{"compound": "CuLi2TeS3I", "space_group": "Cm", "system": "-1% biaxial strain in the (010) plane", "method": "GLLB-SC", "hole mass (harmonic mean over directions) [m_e]": 0.642}
{"compound": "Zn7SeSTe5", "space_group": "Cm", "method": "WC", "hole mass (harmonic mean over directions) [m_e]": 0.219}